{"compound": "the gas-phase dissociative ionization e⁻ + SiF3(NCO) → SiF2(NCO) + F⁺ + 2 e⁻", "method": "PBE0-D3(BJ)//ωB97X-D3(BJ)", "remark": "not checked against measurements", "thermochemical threshold energy at 0 K [eV]": 24.16}
{"compound": "reaction P(NCO)3(g) + e⁻ → P(NCO)2(g) + NCO⁻(g)", "method": "PBE0-D3(BJ)//ωB97X-D3(BJ)", "remark": "not checked against measurements", "thermochemical threshold energy at 0 K [eV]": 0.16}
{"compound": "electron-impact fragmentation of SnI4 gas into the cation SnI3⁺ and the atomic anion I⁻", "method": "ωB97M-V//ωB97X-D3(BJ)", "remark": "not checked against measurements", "thermochemical threshold energy at 0 K [eV]": 7.02}
{"compound": "the gas-phase dissociative electron attachment e⁻ + RuO2Cl2 → RuO2Cl + Cl⁻", "method": "B2GP-PLYP-D3(BJ)//ωB97X-D3(BJ)", "remark": "not checked against measurements", "thermochemical threshold energy at 0 K [eV]": -1.02}
{"compound": "electron-induced loss of a singly charged chlorine cation from gas-phase MoCl2Br3 leaving neutral MoClBr3 and 2 free electrons", "method": "B2GP-PLYP-D3(BJ)//ωB97X-D3(BJ)", "remark": "not checked against measurements", "thermochemical threshold energy at 0 K [eV]": 14.93}
{"compound": "gas-phase ion-pair formation e⁻ + SnCl2(PMe3) → SnCl(PMe3)⁺ + Cl⁻ + e⁻", "method": "B2GP-PLYP-D3(BJ)//ωB97X-D3(BJ)", "remark": "not checked against measurements", "thermochemical threshold energy at 0 K [eV]": 6.36}
{"compound": "the gas-phase dissociative ionization e⁻ + SOCl → SO⁺ + Cl + 2 e⁻", "method": "r2SCAN-D4//ωB97X-D3(BJ)", "remark": "not checked against measurements", "thermochemical threshold energy at 0 K [eV]": 13.03}
{"compound": "neutral loss of CO on electron ionization of gaseous MnI(CO)2 (products: MnI(CO)⁺ + CO + 2 e⁻)", "method": "CCSD(T)//ωB97X-D3(BJ)", "remark": "not checked against measurements", "thermochemical threshold energy at 0 K [eV]": 7.54}
{"compound": "gas-phase ion-pair formation e⁻ + SnH2Me → SnHMe⁺ (rearranged) + H⁻ + e⁻", "method": "PBE0-D3(BJ)//ωB97X-D3(BJ)", "remark": "not checked against measurements", "thermochemical threshold energy at 0 K [eV]": 8.57}
{"compound": "gas-phase dissociative ionization e⁻ + SiMe(OH)3 → SiMe(OH)2 + OH⁺ + 2 e⁻", "method": "ωB97M-V//ωB97X-D3(BJ)", "remark": "not checked against measurements", "thermochemical threshold energy at 0 K [eV]": 18.83}
{"compound": "the gas-phase dissociative electron attachment e⁻ + BMe(OH)2 → BMe(OH) + OH⁻", "method": "r2SCAN-D4//ωB97X-D3(BJ)", "remark": "not checked against measurements", "thermochemical threshold energy at 0 K [eV]": 4.45}
{"compound": "gas-phase dissociative ionization e⁻ + SiH2MeCl → SiHMeCl⁺ + H + 2 e⁻", "method": "r2SCAN-D4//ωB97X-D3(BJ)", "remark": "not checked against measurements", "thermochemical threshold energy at 0 K [eV]": 11.09}
{"compound": "the gas-phase dissociative electron attachment e⁻ + Os(OH)4 → Os(OH)3 + OH⁻", "method": "B2GP-PLYP-D3(BJ)//ωB97X-D3(BJ)", "remark": "not checked against measurements; a ground state's spin is unsure", "thermochemical threshold energy at 0 K [eV]": 1.39}
{"compound": "electron-attachment-induced cleavage of vapor-phase MoH2Cl2 into neutral MoHCl2 and the atomic hydrogen anion", "method": "PBE0-D3(BJ)//ωB97X-D3(BJ)", "remark": "not checked against measurements", "thermochemical threshold energy at 0 K [eV]": 1.82}
{"compound": "the gas-phase dissociative electron attachment e⁻ + MoO2(OH)2 → MoO2(OH) + OH⁻", "method": "PBE0-D3(BJ)//ωB97X-D3(BJ)", "remark": "not checked against measurements", "thermochemical threshold energy at 0 K [eV]": 2.96}
{"compound": "gas-phase dissociative electron attachment e⁻ + Mg(iPr)Cl → MgCl + iPr⁻", "method": "B2GP-PLYP-D3(BJ)//ωB97X-D3(BJ)", "remark": "not checked against measurements", "thermochemical threshold energy at 0 K [eV]": 2.46}
{"compound": "electron-induced dipolar dissociation of gaseous Co(SiH3)(CO) into Co(CO)⁺ and SiH3⁻", "method": "ωB97M-V//ωB97X-D3(BJ)", "remark": "not checked against measurements", "thermochemical threshold energy at 0 K [eV]": 7.97}
{"compound": "the gas-phase ion-pair formation e⁻ + SiF2(NHtBu) → SiF2⁻ + NHtBu⁺ (rearranged) + e⁻", "method": "B2GP-PLYP-D3(BJ)//ωB97X-D3(BJ)", "remark": "not checked against measurements", "thermochemical threshold energy at 0 K [eV]": 7.04}
{"compound": "electron-induced loss of a singly charged hydrogen cation from gas-phase InH(NH2) leaving neutral In(NH2) and 2 free electrons", "method": "CCSD(T)//ωB97X-D3(BJ)", "remark": "not checked against measurements", "thermochemical threshold energy at 0 K [eV]": 14.61}
{"compound": "gas-phase ion-pair formation e⁻ + AlH(nPr) → Al(nPr)⁺ + H⁻ + e⁻", "method": "PBE0-D3(BJ)//ωB97X-D3(BJ)", "remark": "not checked against measurements", "thermochemical threshold energy at 0 K [eV]": 8.65}
{"compound": "gas-phase dissociative ionization e⁻ + CuCl(NCMe) → CuCl + MeCN⁺ + 2 e⁻", "system": "NCMe: acetonitrile", "method": "B2GP-PLYP-D3(BJ)//ωB97X-D3(BJ)", "remark": "not checked against measurements", "thermochemical threshold energy at 0 K [eV]": 13.96}
{"compound": "gas-phase ion-pair formation e⁻ + tmeda → CH3NCH2CH2N(CH3)2⁺ (rearranged) + CH3⁻ + e⁻", "system": "parent molecule: tetramethylethylenediamine", "method": "PBE0-D3(BJ)//ωB97X-D3(BJ)", "remark": "not checked against measurements", "thermochemical threshold energy at 0 K [eV]": 8.02}
{"compound": "gas-phase dissociative ionization e⁻ + GeMe3(NC4H8) → GeMe3 + NC4H8⁺ (rearranged) + 2 e⁻", "system": "ligand: pyrrolidino", "method": "PBE0-D3(BJ)//ωB97X-D3(BJ)", "remark": "not checked against measurements", "thermochemical threshold energy at 0 K [eV]": 8.35}
{"compound": "gas-phase dissociative ionization e⁻ + GeH2(vinyl) → GeH2 + C2H3⁺ + 2 e⁻", "method": "B2GP-PLYP-D3(BJ)//ωB97X-D3(BJ)", "remark": "not checked against measurements", "thermochemical threshold energy at 0 K [eV]": 11.19}